Computed values

Compound & Symmetry & System & Method & Remark & Result \\
\hline
hexagonal Sn3 Ti5 & P6$_{3}$/mcm & - & DFT-PBE & - & DOS near E$_{F}$ (about ±0.4 eV) 0.961 states/eV per atom \\
trigonal Ge3 Ni4 Pt3 Si1 & P3m1 & +0.8% biaxial strain parallel to (0001) & DFT-PBEsol & - & DOS near E$_{F}$ (about ±0.4 eV) 0.453 states/eV per atom; strain energy per atom 0.960 meV per atom; mean in-plane stress (negative in compression) 1.346 GPa \\
Ta3NbV2N6 & P321 & - & DFT-r2SCAN & doubtful & DOS near E$_{F}$ (about ±0.4 eV) 0.190 states/eV per atom \\
rhombohedral cupric oxide & R$\bar{3}$m & keeping the NiO lattice & DFT-PBEsol & - & DOS near E$_{F}$ (about ±0.4 eV) 0.689 states/eV per atom; maximum phonon frequency at Γ (simulation cell) 426.3 1/cm \\